r2SCAN gives a neutral S vacancy in K2MoS4 [Pnma] (S-rich) a defect formation energy of 2.62 eV.